First-principles data

Zn replacing Mg in MgAg in R-3m, No. 166 (25% Zn doping) was studied in revPBE+D3(BJ), where its density of states N(E) averaged over approximately EF ± 0.4 eV equals 0.315 states/eV per atom.

Within GGA-PBE, CoRuSi4 in P4/mmm, No. 123 is found to have a density of states N(E) averaged over approximately EF ± 0.4 eV of 0.432 states/eV per atom and a highest Γ-point phonon frequency of the simulation cell of 415.6 cm⁻¹.